Calculated properties

At the GGA-PBE level, LuNbO4 [P2/c] shows an effective mass of electrons of 2.26 m_0. According to PBE+D3, Zn2SeTe [P3m1] has an effective mass of electrons of 0.10 m_0. At the r2SCAN+D3(BJ) level, a nanosheet of ordered GaTe0.5Se0.5 [P63mc] (2 layers thick) (remark: doubtful) shows an effective mass of electrons of 0.16 m_0. According to GGA-PBEsol, ordered Ge1.5Si1.5N4 [C2] has an effective mass of electrons of 0.37 m_0. At the PBE+D3(BJ) level, a sheet of Hg3AsSe3SI [P63mc] (2 layers) shows an effective mass of electrons of 0.23 m_0. At the LDA level, a nanosheet of GaInSeTe [R3m] (1 layer thick) shows an effective mass of electrons of 0.14 m_0. According to non-SCC DFTB+LJ (tight binding), a nanosheet of boron nitride [P-6m2] (3 layers thick) has an effective mass of electrons of 0.54 m_0. At the LDA level, ordered Mg0.5Zn0.5Cl2 [C2/m] shows an effective mass of electrons of 0.43 m_0. According to GLLB-SC, MoSTe3W [Pm] has an effective mass of electrons of 0.63 m_0. According to LDA, OP2Si2 [Cmc21] has an effective mass of electrons of 0.48 m_0. At the GGA-PBEsol level, AlAsGa4P4 [R3m] shows an effective mass of electrons of 0.37 m_0. According to PBE+D3(BJ), a nanosheet of diantimony triselenide [Pnma] (1 layer thick) (remark: doubtful) has an effective mass of electrons of 0.14 m_0. According to LAK, AlGaIn6N8 [Cm] has an effective mass of electrons of 0.14 m_0. According to r2SCAN+rVV10, a nanosheet of indium oxide bromide [Pmmn] (1 layer thick) has an effective mass of electrons of 0.36 m_0. According to PBE+D3(BJ), S6Sn2Zr [C2/m] has an effective mass of electrons of 0.66 m_0. According to PBE+D3(BJ), ordered Na0.75Li0.25S [P-6m2] has an effective mass of electrons of 0.45 m_0. According to r²SCAN, BrCl3Cs6O [R-3c] has an effective mass of electrons of 0.41 m_0. According to LDA, a sheet of BAs [P3m1] (1 layer) has an effective mass of electrons of 0.16 m_0. According to GGA-PBEsol, GaHg2In3Se8 [C2] has an effective mass of electrons of 0.08 m_0. At the GGA-PBE level, AlCu6Ga2In3O12 [P-31m] shows an effective mass of electrons of 0.47 m_0. At the GGA-PBEsol level, MgCdCr4Se8 [F-43m] shows an effective mass of electrons of 0.23 m_0. According to r²SCAN, Cl6CsSnTl [F-43m] has an effective mass of electrons of 0.55 m_0. According to PBE+D3(BJ), Ga3In3Se5Te [Cm] has an effective mass of electrons of 0.08 m_0. According to LDA, Bi3SbTe6 [Pm] (remark: doubtful: the gap is so narrow that the bands may be inverted) has an effective mass of electrons of 0.09 m_0.